DFT results

When tetragonal FeIr$_{4}$In$_{3}$ in P4/mmm is calculated with DFT-LDA, the net moment is 0.50 μB/atom.
When hexagonal BN in P$\bar{6}$m2 is calculated with rev-vdW-DF2 (remark: doubtful), the hole mass (harmonic mean over directions) is 0.932 m_e.
We ran DFT (PBEsol) on orthorhombic In$_{5}$P$_{3}$Sb$_{2}$ in Imm2 (+1.5% (001) biaxial strain) and found that its volume is 29.1 Å³/atom.
When tetragonal In$_{2}$B$_{3}$N$_{3}$P$_{2}$ in I$\bar{4}$m2 is calculated with rSCAN, the density of states within about 0.2 eV of the Fermi level is 0.284 states/eV per atom.
We ran r2SCAN+rVV10 on C4H12Br4FeP in F-43m (-1% biaxial strain in the (001) plane) and found that its largest spin moment on one atom is 3.858 μB.
We ran PET-OMAD-S (machine-learned potential) on monoclinic La$_{5}$ScP$_{6}$ in C2/m (remark: without LO-TO splitting) and found that its top optical phonon is 267 cm-1.
We ran DFT (r2SCAN) on Ta5Mn4Ni in P4/mmm (+3% biaxial strain in the (001) plane, other dimensions held) and found that its mean distance to the nearest neighbour is 2.684 Å, its shortest distance from Ta to its first shell of neighbours is 2.668 Å and its longest distance from Ta to its first shell of neighbours is 2.709 Å.
When V6AgSe8 in R-3 is calculated with DFT (r2SCAN), the energy of formation is -0.72 eV/atom.
We ran DFT (r2SCAN) on monoclinic InAl$_{2}$NSb$_{2}$ in Cm and found that its volume is 23.2 Å³/atom.
We ran HISS on Sr2AlNbO6 in Fm-3m (+2.25% biaxial strain in the (111) plane) (remark: doubtful: the result may have an error that comes from the set-up or the analysis) and found that its hole mass (harmonic mean over directions) is 1.170 m_e.
When hexagonal SrNbB$_{4}$ in P6/mmm is calculated with DFT (r2SCAN), the calculated band gap is 0.00 eV.
When tetragonal GaNi$_{6}$Si in P4/mmm is calculated with DFT (PBEsol), the energy of formation is -0.41 eV/atom.
When tetragonal FeAu$_{5}$Ag$_{2}$ in I4/mmm is calculated with WC, the net moment is 0.41 μB/atom.
We ran MACE-MPA-0 (machine-learned potential) on tetragonal Hf$_{2}$NbGe$_{2}$ in P4/mbm and found that its volume is 17.9 Å³/atom.
When monoclinic RbGdSeS in P2/m is calculated with AM05+U, the net moment is 1.75 μB/atom.
When Lu3IrCo2 in P-3m1 is calculated with DFT (r2SCAN), the net moment is 0.17 μB/atom.
When monoclinic HfTi$_{2}$PdNi$_{3}$P$_{4}$ in Pm (external pressure of 8 GPa) is calculated with DFT (r2SCAN), the longest distance from Ni to its first shell of neighbours is 2.848 Å and the change in volume is -4.207 %.
When monoclinic Co$_{2}$Pt$_{2}$Ni$_{3}$ in C2/m is calculated with EAM (force field), the volume is 11.8 Å³/atom.
We ran DFT (r2SCAN) on MnZn2 in P4/mmm (remark: not the ground state) and found that its density of states within about 0.2 eV of the Fermi level is 0.484 states/eV per atom, its mean Fermi velocity is 6.710 10⁵ m/s, its spin polarisation near the Fermi level is -33.26 % and its largest spin moment on one atom is 3.580 μB.
We ran DFT (PBEsol) on RhAgP2O8 in C2/m (+3% biaxial strain in the (001) plane, other dimensions held) and found that its calculated band gap is 0.00 eV.
We ran hybrid DFT (HSE06) on rhombohedral MgCdSSe in R3m (ε_[0001] = -0.75%, uniaxial) and found that its mean transverse strain is 0.217 %.
We ran DFT (r2SCAN) on tetragonal HfZnMn in I4mm (remark: doubtful: it relaxed to a cell whose proportions differ from the given one's by over 8%) and found that its volume is 16.7 Å³/atom.
When L12 TiPd$_{3}$ is calculated with r2SCAN+SOC, the calculated band gap is 0.00 eV.
We ran r2SCAN+D3(BJ)-ATM on monoclinic C$_{4}$H$_{9}$Cl$_{2}$F$_{3}$O$_{3}$PTeSb in P2$_{1}$/c and found that its energy of formation is -0.72 eV/atom.